DFT results

Compound	Symmetry	System	experiment	Theory	Remark	Result
LiSrCaAlO4	P21	-	-	r2SCAN+rVV10	-	ρ 3.62 g/cm3; decomposition energy ΔE$_d$ (compound minus competing phases) 72 meV per atom; E$_{coh}$ per atom 5.64 eV atom⁻¹
Sc$_4$Tl$_2$N$_3$	P$\bar{3}$m1	-	-	r2SCAN meta-GGA	-	total magnetic moment per atom 0.00 Bohr magnetons per atom
MgNa$_2$O$_2$	Immm	-	-	r2SCAN meta-GGA	-	total magnetic moment per atom 0.00 Bohr magnetons per atom
TiMn$_2$Si$_4$O$_{12}$	P$\bar{1}$	compare: mixture	-	LDA against the same mixture relaxed again	-	LDA energy relative to the mixture of competing phases 50 meV per atom
Be$_7$Cu$_{16}$SrGe$_8$Te$_{32}$	P$\bar{4}$	-	-	HSEsol	-	calculated bandgap 0.81 eV
Ta$_3$IrBa$_3$RbCsO$_{13}$	Amm2	-	-	r2SCAN+rVV10	-	total magnetic moment per atom 0.00 Bohr magnetons per atom
TeO$_2$	Pnma	-	-	r2SCAN meta-GGA	-	total magnetic moment per atom 0.00 Bohr magnetons per atom
NaCsSiAs$_2$	Fddd	-	-	r2SCAN meta-GGA	-	atomic volume 30.0 Å³/atom
Os$_2$BaP$_2$	I4/mmm	-	-	r2SCAN meta-GGA	-	shear modulus 53 GPa; Young's modulus 136 GPa
YPaAs3	P4/nmm	-	-	r2SCAN meta-GGA	-	shear modulus 59 GPa; Young's modulus 147 GPa
PtNi$_2$Co$_3$	C2	-	-	r2SCAN meta-GGA	-	ρ 11.73 g/cm3; decomposition energy ΔE$_d$ (compound minus competing phases) 55 meV per atom; E$_{coh}$ per atom 4.89 eV atom⁻¹; electronic DOS g(E$_F$) 0.81 per eV per atom
Ga$_4$MgLi$_2$Te$_8$	P1	-	-	the study of doping limits (r2SCAN, against HSE06's band edges)	-	Fermi-level limit for hole doping, measured upward from the top of the valence band 0.63 eV; n-type doping limit below the CBM 1.13 eV; lesser of the p-type doping limit above E$_V$ and the n-type doping limit below E$_C$ 0.63 eV
CdRb$_2$O$_2$	P2$_1$/c	-	-	r2SCAN meta-GGA	-	formation energy from the elements -1.21 eV atom⁻¹
CaHfN2	P63/mmc	-	-	r2SCAN meta-GGA	-	ρ 7.89 g/cm3; E$_{coh}$ per atom 6.32 eV atom⁻¹
AlAgS$_2$	Pmc2$_1$	-	-	r2SCAN+rVV10	-	decomposition energy ΔE$_d$ (compound minus competing phases) 19 meV per atom
Ta2B	I4/mcm	-	-	r2SCAN meta-GGA	-	total magnetic moment per atom 0.00 Bohr magnetons per atom
KScTe2	R-3m	-	-	the study of doping limits (r2SCAN+rVV10, against HSE06's band edges)	-	Fermi-level limit for hole doping, measured upward from the top of the valence band -0.76 eV; n-type doping limit below the CBM -0.72 eV
beta-NaVO3	Pnma	-	density = 2.92 g/cm³ (β, metamunirite, calculated from unit cell, X-ray)	r2SCAN+U	-	ρ 2.82 g/cm3; decomposition energy ΔE$_d$ (compound minus competing phases) 60 meV per atom
MoCa$_3$O$_6$	R$\bar{3}$	-	-	r2SCAN meta-GGA	-	formation energy from the elements -2.94 eV atom⁻¹
InTlAgCa	P2$_1$/m	-	-	r2SCAN meta-GGA	-	ρ 7.77 g/cm3; decomposition energy ΔE$_d$ (compound minus competing phases) 55 meV per atom; E$_{coh}$ per atom 2.67 eV atom⁻¹; electronic DOS g(E$_F$) 0.40 per eV per atom
PtNi$_3$Mg$_2$	R$\bar{3}$m	(10$\bar{1}$7) facet	-	r2SCAN meta-GGA	-	surface energy per unit area 1.75 J m-2
triclinic (NH4)6Tl3Mg8RuF27	P1	-	-	HSE06 hybrid DFT	-	calculated E$_g$^dir 4.22 eV; calculated SOC-corrected band gap 4.05 eV; decomposition energy ΔE$_d$ (compound minus competing phases) 41 meV per atom
Hf3GeO8	P-43m	-	-	HSE06 hybrid DFT	-	calculated E$_g$^dir 6.15 eV; calculated SOC-corrected band gap 6.12 eV
Ti$_{16}$PdPb$_7$O$_{40}$	Amm2	-	-	r2SCANh	with spin-orbit coupling	decomposition energy ΔE$_d$ (compound minus competing phases) 61 meV per atom
Ca6Ga2As2Se5	R3m	-	-	r2SCAN meta-GGA	-	clamped-ion permittivity ε$_∞$ computed with the r2SCAN functional 7.42
GdNaCs$_2$HF$_5$	Amm2	-	-	r2SCAN+U ΔSCF, scaled to measurement	-	predicted lowest Ce³⁺ 4f → 5d excitation energy 2.60 eV
KGaAl4O2N4	I-4m2	-	-	HSE06 hybrid DFT	-	calculated E$_g$^dir 4.89 eV
PdCa$_2$C$_6$	R$\bar{3}$m	-	-	r2SCAN meta-GGA	-	ρ 3.42 g/cm3; decomposition energy ΔE$_d$ (compound minus competing phases) 39 meV per atom; E$_{coh}$ per atom 6.19 eV atom⁻¹; electronic DOS g(E$_F$) 0.31 per eV per atom
NbNaO$_3$	R3c	-	NbNaO3 (Pbcm): band gap = 3.26 eV	r2SCAN+rVV10	-	calculated bandgap 3.33 eV
SnGa$_2$BeAs$_4$	I$\bar{4}$	-	-	r2SCAN meta-GGA	-	formation energy from the elements -0.35 eV atom⁻¹
Ag2Rh2O7	Fd-3m	(111) surface, slab: large	-	RPBE	-	OH adsorption energy using the revised PBE functional of Hammer, Hansen and Nørskov 1.11 eV; OOH adsorption energy using the revised PBE functional of Hammer, Hansen and Nørskov 4.00 eV; E$_{ads}$(OH) − E$_{ads}$(OOH) (RPBE) -2.89 eV
V$_4$CrMg$_3$P$_{16}$O$_{48}$	P2	-	-	r2SCAN+U	-	formation energy from the elements -2.52 eV atom⁻¹